{"formula": "fourth intermediate in the aqueous cleavage of the Si-N bond of SiF3-NHSiH3 (a cluster model of silicon nitride) by F⁻ with NH4⁺", "case": "3 further explicit waters, etchant at 1 mol/L, its parts already together, associative path; at this point: adduct", "xc": "ωB97M-V/SMD//B3LYP-D4", "Si-N Wiberg bond order (bond to the leaving group)": 0.40, "intrinsic atomic orbital charge on the central Si [e]": 1.96, "intrinsic atomic orbital charge on the leaving N [e]": -0.94, "Si-O Wiberg bond order (new bond)": 0.57}
{"formula": "third transition state of H3PO4-aided water attack on the silicon nitride model cluster Si(OH)2F-NHSiH3 in aqueous solution (Si–N cleavage pathway)", "case": "3 further explicit waters, etchant at 1 mol/L, associative path; at this point: H transfer", "xc": "ωB97M-V/SMD//B3LYP-D4", "Si-N Wiberg bond order (bond to the leaving group)": 0.52, "intrinsic atomic orbital charge on the central Si [e]": 1.90, "intrinsic atomic orbital charge on the leaving N [e]": -0.97}
{"formula": "fifth transition state in the aqueous cleavage of the Si-N bond of Si(NH2)(OH)2-NHSiH3 (a cluster model of silicon nitride) by OH⁻", "case": "3 further explicit waters, etchant at 1 mol/L, associative path; at this point: Si-N breaks and H transfer", "xc": "ωB97M-V/SMD//B3LYP-D4", "Si-N Wiberg bond order (bond to the leaving group)": 0.24, "intrinsic atomic orbital charge on the central Si [e]": 1.81, "intrinsic atomic orbital charge on the leaving N [e]": -0.98}
{"formula": "third intermediate in the aqueous cleavage of the Si-N bond of Si(NH2)3-NHSi(OH)3 (a cluster model of silicon nitride) by HF with H3O⁺", "case": "3 further explicit waters, etchant at 1 mol/L, its parts already together, associative path; at this point: adduct", "xc": "ωB97M-V/SMD//B3LYP-D4", "Si-N Wiberg bond order (bond to the leaving group)": 0.70, "intrinsic atomic orbital charge on the central Si [e]": 1.78, "intrinsic atomic orbital charge on the leaving N [e]": -1.22}
{"formula": "fourth intermediate in the aqueous cleavage of the Si-N bond of Si(NH2)3-N(CH3)SiH3 (a cluster model of SiCN) by HF with H3O⁺", "case": "3 further explicit waters, etchant at 1 mol/L, its parts already together, associative path; at this point: adduct", "xc": "ωB97M-V/SMD//B3LYP-D4", "Si-N Wiberg bond order (bond to the leaving group)": 0.48, "intrinsic atomic orbital charge on the central Si [e]": 1.77, "intrinsic atomic orbital charge on the leaving N [e]": -0.80}
{"formula": "the first intermediate in the aqueous cleavage of the Si-N bond of Si(NH2)3-N(SiH3)2 (a cluster model of silicon nitride) by two HF", "case": "3 further explicit waters, etchant at 1 mol/L, its parts already together, associative path; at this point: adduct", "xc": "ωB97M-V/SMD//B3LYP-D4", "Si-N Wiberg bond order (bond to the leaving group)": 0.72, "intrinsic atomic orbital charge on the central Si [e]": 1.76, "intrinsic atomic orbital charge on the leaving N [e]": -1.32, "Si-F Wiberg bond order (new bond)": 0.45}
{"formula": "sixth transition state in the aqueous cleavage of the Si-N bond of Si(NH2)F2-N(SiH3)2 (a cluster model of silicon nitride) by H3PO4", "case": "3 further explicit waters, etchant at 1 mol/L, associative path; at this point: Si-N breaks", "xc": "ωB97M-V/SMD//B3LYP-D4", "Si-N Wiberg bond order (bond to the leaving group)": 0.16, "intrinsic atomic orbital charge on the central Si [e]": 1.92, "intrinsic atomic orbital charge on the leaving N [e]": -1.14}
{"formula": "second reaction intermediate for cleavage of the Si–N bond in Si(NHSiH3)(NH2)2-NH2 (silicon nitride cluster model) by OH⁻ in aqueous solution", "case": "3 further explicit waters, etchant at 1 mol/L, associative path; at this point: adduct", "xc": "ωB97M-V/SMD//B3LYP-D4", "Si-N Wiberg bond order (bond to the leaving group)": 0.39, "intrinsic atomic orbital charge on the central Si [e]": 1.71, "intrinsic atomic orbital charge on the leaving N [e]": -0.78, "Si-O Wiberg bond order (new bond)": 0.56}
{"formula": "first intermediate in the aqueous cleavage of the Si-N bond of Si(NHSiH3)2F-NHSiH3 (a cluster model of silicon nitride) by HF with HCl", "case": "3 further explicit waters, etchant at 1 mol/L, its parts already together, associative path; at this point: adduct", "xc": "ωB97M-V/SMD//B3LYP-D4", "Si-N Wiberg bond order (bond to the leaving group)": 0.51, "intrinsic atomic orbital charge on the central Si [e]": 1.83, "intrinsic atomic orbital charge on the leaving N [e]": -0.94}
{"formula": "first intermediate in the aqueous cleavage of the Si-N bond of Si(NH2)3-NHSiH3 (a cluster model of silicon nitride) by NH2OH (by its O)", "case": "3 further explicit waters, etchant at 1 mol/L, associative path; at this point: adduct", "xc": "ωB97M-V/SMD//B3LYP-D4", "Si-N Wiberg bond order (bond to the leaving group)": 0.75, "intrinsic atomic orbital charge on the central Si [e]": 1.72, "intrinsic atomic orbital charge on the leaving N [e]": -1.18, "Si-O Wiberg bond order (new bond)": 0.55}
{"formula": "second transition state in the aqueous cleavage of the Si-N bond of Si(NH2)3-NH2 (a cluster model of silicon nitride) by HF with H3PO4", "case": "3 further explicit waters, etchant at 1 mol/L, its parts already together, associative path; at this point: H transfer", "xc": "ωB97M-V/SMD//B3LYP-D4", "Si-N Wiberg bond order (bond to the leaving group)": 0.45, "intrinsic atomic orbital charge on the central Si [e]": 1.81, "intrinsic atomic orbital charge on the leaving N [e]": -0.78}
{"formula": "first transition state in the aqueous cleavage of the Si-N bond of Si(NH2)2(OH)-NHSiH3 (a cluster model of silicon nitride) by F⁻ with NH4⁺", "case": "3 further explicit waters, etchant at 1 mol/L, its parts already together, associative path; at this point: Si-F forms", "xc": "ωB97M-V/SMD//B3LYP-D4", "Si-N Wiberg bond order (bond to the leaving group)": 0.77, "intrinsic atomic orbital charge on the central Si [e]": 1.79, "intrinsic atomic orbital charge on the leaving N [e]": -1.19, "Si-F Wiberg bond order (forming bond)": 0.13}
{"formula": "first intermediate (INT1) of H3PO4-promoted hydrolytic Si–N scission in the SiN_x model cluster Si(NHSiH3)2(NH2)-NH2 in water", "case": "3 further explicit waters, etchant at 1 mol/L, associative path; at this point: adduct", "xc": "ωB97M-V/SMD//B3LYP-D4", "Si-N Wiberg bond order (bond to the leaving group)": 0.77, "intrinsic atomic orbital charge on the central Si [e]": 1.71, "intrinsic atomic orbital charge on the leaving N [e]": -1.00, "Si-O Wiberg bond order (new bond)": 0.47}
{"formula": "first intermediate in the aqueous cleavage of the Si-N bond of Si(NH2)2F-NHSiH3 (a cluster model of silicon nitride) by F⁻", "case": "2 further explicit waters, etchant at 1 mol/L, associative path; at this point: adduct", "xc": "ωB97M-V/SMD//B3LYP-D4", "Si-N Wiberg bond order (bond to the leaving group)": 0.70, "intrinsic atomic orbital charge on the central Si [e]": 1.79, "intrinsic atomic orbital charge on the leaving N [e]": -1.19, "Si-O Wiberg bond order (new bond)": 0.45}
{"formula": "fourth transition state in the aqueous cleavage of the Si-N bond of Si(SiH3)(NH2)2-NHSiH3 (a cluster model of silicon-rich nitride) by HF2⁻", "case": "3 further explicit waters, etchant at 1 mol/L, associative path; at this point: H transfer", "xc": "ωB97M-V/SMD//B3LYP-D4", "Si-N Wiberg bond order (bond to the leaving group)": 0.37, "intrinsic atomic orbital charge on the central Si [e]": 1.51, "intrinsic atomic orbital charge on the leaving N [e]": -0.94}
{"formula": "fourth transition state in the aqueous cleavage of the Si-N bond of Si(NH2)2(OH)-NHSiH3 (a cluster model of silicon nitride) by water (helped by H2PO4⁻)", "case": "3 further explicit waters, etchant at 1 mol/L, associative path; at this point: H transfer", "xc": "ωB97M-V/SMD//B3LYP-D4", "Si-N Wiberg bond order (bond to the leaving group)": 0.66, "intrinsic atomic orbital charge on the central Si [e]": 1.75, "intrinsic atomic orbital charge on the leaving N [e]": -1.19}
{"formula": "second transition state in the aqueous cleavage of the Si-N bond of Si(NH2)2(OH)-NHSiH3 (a cluster model of silicon nitride) by H2O2 (keeping its O-O bond)", "case": "3 further explicit waters, etchant at 1 mol/L, associative path; at this point: H transfer", "xc": "ωB97M-V/SMD//B3LYP-D4", "Si-N Wiberg bond order (bond to the leaving group)": 0.53, "intrinsic atomic orbital charge on the central Si [e]": 1.76, "intrinsic atomic orbital charge on the leaving N [e]": -1.06}
{"formula": "third transition state in the aqueous cleavage of the Si-N bond of Si(NH2)2(OH)-NHSiH3 (a cluster model of silicon nitride) by HF with H3PO4", "case": "3 further explicit waters, etchant at 1 mol/L, its parts already together, associative path; at this point: 2 H transfers", "xc": "ωB97M-V/SMD//B3LYP-D4", "Si-N Wiberg bond order (bond to the leaving group)": 0.60, "intrinsic atomic orbital charge on the central Si [e]": 1.80, "intrinsic atomic orbital charge on the leaving N [e]": -1.15}
{"formula": "the second transition state in the aqueous cleavage of the Si-N bond of Si(NH2)F2-NHSiH3 (a cluster model of silicon nitride) by F⁻", "case": "3 further explicit waters, etchant at 1 mol/L, associative path; at this point: 2 H transfers", "xc": "ωB97M-V/SMD//B3LYP-D4", "Si-N Wiberg bond order (bond to the leaving group)": 0.76, "intrinsic atomic orbital charge on the central Si [e]": 1.88, "intrinsic atomic orbital charge on the leaving N [e]": -1.19}
{"formula": "second intermediate in the aqueous cleavage of the Si-N bond of Si(OH)3-NHSiH3 (a cluster model of silicon nitride) by water (helped by ethylenediamine)", "case": "3 further explicit waters, etchant at 1 mol/L, associative path; at this point: adduct", "xc": "ωB97M-V/SMD//B3LYP-D4", "Si-N Wiberg bond order (bond to the leaving group)": 0.35, "intrinsic atomic orbital charge on the central Si [e]": 1.84, "intrinsic atomic orbital charge on the leaving N [e]": -0.93}
{"formula": "second activated complex formed as HF splits the silicon–nitrogen bond of Si(CH2SiH3)(OH)2-NHSiH3 (a cluster mimicking SiCN) in aqueous solution", "case": "3 further explicit waters, etchant at 1 mol/L, associative path; at this point: Si-N breaks", "xc": "ωB97M-V/SMD//B3LYP-D4", "Si-N Wiberg bond order (bond to the leaving group)": 0.18, "intrinsic atomic orbital charge on the central Si [e]": 1.85, "intrinsic atomic orbital charge on the leaving N [e]": -0.98}
{"formula": "intermediate in the aqueous cleavage of the Si-N bond of Si(SiH3)(NH2)2-NHSiH3 (a cluster model of silicon-rich nitride) by OH⁻", "case": "3 further explicit waters, etchant at 1 mol/L, associative path; at this point: adduct", "xc": "ωB97M-V/SMD//B3LYP-D4", "Si-N Wiberg bond order (bond to the leaving group)": 0.72, "intrinsic atomic orbital charge on the central Si [e]": 1.46, "intrinsic atomic orbital charge on the leaving N [e]": -1.16, "Si-O Wiberg bond order (new bond)": 0.48}
{"formula": "second intermediate in the aqueous cleavage of the Si-N bond of Si(OH)3-NHSiH3 (a cluster model of silicon nitride) by F⁻ with NH4⁺", "case": "3 further explicit waters, etchant at 1 mol/L, its parts already together, associative path; at this point: adduct", "xc": "ωB97M-V/SMD//B3LYP-D4", "Si-N Wiberg bond order (bond to the leaving group)": 0.40, "intrinsic atomic orbital charge on the central Si [e]": 1.90, "intrinsic atomic orbital charge on the leaving N [e]": -0.94, "Si-F Wiberg bond order (new bond)": 0.52}
{"formula": "the third intermediate in the aqueous cleavage of the Si-N bond of Si(NH2)3-NHSi(NH2)3 (a cluster model of silicon nitride) by HF", "case": "3 further explicit waters, etchant at 1 mol/L, associative path; at this point: adduct", "xc": "ωB97M-V/SMD//B3LYP-D4", "Si-N Wiberg bond order (bond to the leaving group)": 0.35, "intrinsic atomic orbital charge on the central Si [e]": 1.77, "intrinsic atomic orbital charge on the leaving N [e]": -0.95, "Si-F Wiberg bond order (new bond)": 0.49}
{"formula": "the first intermediate in the aqueous cleavage of the Si-N bond of Si(NH2)3-N(SiH3)2 (a cluster model of silicon nitride) by HF2⁻ with NH4⁺", "case": "3 further explicit waters, etchant at 1 mol/L, its parts already together, associative path; at this point: adduct", "xc": "ωB97M-V/SMD//B3LYP-D4", "Si-N Wiberg bond order (bond to the leaving group)": 0.69, "intrinsic atomic orbital charge on the central Si [e]": 1.75, "intrinsic atomic orbital charge on the leaving N [e]": -1.33, "Si-F Wiberg bond order (new bond)": 0.47}
{"formula": "TS2 (aqueous Si–N cleavage by OH⁻, Si(CH3)(NH2)2-NHSiH3 cluster model of SiCN)", "case": "3 further explicit waters, etchant at 1 mol/L, associative path; at this point: Si-N breaks and H transfer", "xc": "ωB97M-V/SMD//B3LYP-D4", "Si-N Wiberg bond order (bond to the leaving group)": 0.41, "intrinsic atomic orbital charge on the central Si [e]": 1.65, "intrinsic atomic orbital charge on the leaving N [e]": -1.05}
{"formula": "fifth transition state in the aqueous cleavage of the Si-N bond of SiF3-NHSiH3 (a cluster model of silicon nitride) by water (helped by ethylenediamine)", "case": "3 further explicit waters, etchant at 1 mol/L, associative path; at this point: Si-N breaks", "xc": "ωB97M-V/SMD//B3LYP-D4", "Si-N Wiberg bond order (bond to the leaving group)": 0.23, "intrinsic atomic orbital charge on the central Si [e]": 1.98, "intrinsic atomic orbital charge on the leaving N [e]": -0.97}
{"formula": "TS2 (aqueous Si–N cleavage by OH⁻, Si(OH)3-NHBH2 cluster model of SiBN)", "case": "3 further explicit waters, etchant at 1 mol/L, associative path; at this point: Si-N breaks and H transfer", "xc": "ωB97M-V/SMD//B3LYP-D4", "Si-N Wiberg bond order (bond to the leaving group)": 0.17, "intrinsic atomic orbital charge on the central Si [e]": 1.90, "intrinsic atomic orbital charge on the leaving N [e]": -0.95}
{"formula": "second transition state in the aqueous cleavage of the Si-N bond of Si(NH2)3-N(SiH3)2 (a cluster model of silicon nitride) by acid hydrolysis with H3O⁺", "case": "3 further explicit waters, etchant at 1 mol/L, associative path; at this point: 3 H transfers", "xc": "ωB97M-V/SMD//B3LYP-D4", "Si-N Wiberg bond order (bond to the leaving group)": 0.67, "intrinsic atomic orbital charge on the central Si [e]": 1.71, "intrinsic atomic orbital charge on the leaving N [e]": -1.33}
{"formula": "first transition structure in the reaction where H3PO4 cleaves the Si–N bond of Si(OH)3–NH2 (a molecular model of silicon nitride) in water", "case": "4 further explicit waters, etchant at 1 mol/L, associative path; at this point: Si-O forms", "xc": "ωB97M-V/SMD//B3LYP-D4", "Si-N Wiberg bond order (bond to the leaving group)": 0.54, "intrinsic atomic orbital charge on the central Si [e]": 1.92, "intrinsic atomic orbital charge on the leaving N [e]": -0.78, "Si-O Wiberg bond order (forming bond)": 0.07}
{"formula": "the second transition state in the aqueous cleavage of the Si-N bond of Si(CH3)3-NHSiH3 (a cluster model of SiCN) by HF2⁻", "case": "3 further explicit waters, etchant at 1 mol/L, associative path; at this point: Si-N breaks", "xc": "ωB97M-V/SMD//B3LYP-D4", "Si-N Wiberg bond order (bond to the leaving group)": 0.20, "intrinsic atomic orbital charge on the central Si [e]": 1.54, "intrinsic atomic orbital charge on the leaving N [e]": -1.00}
{"formula": "intermediate in the aqueous cleavage of the Si-N bond of Si(OH)3-NHSiH3 (a cluster model of silicon nitride) by H2F3⁻", "case": "3 further explicit waters, etchant at 1 mol/L, associative path; at this point: adduct", "xc": "ωB97M-V/SMD//B3LYP-D4", "Si-N Wiberg bond order (bond to the leaving group)": 0.41, "intrinsic atomic orbital charge on the central Si [e]": 1.89, "intrinsic atomic orbital charge on the leaving N [e]": -0.95, "Si-F Wiberg bond order (new bond)": 0.51}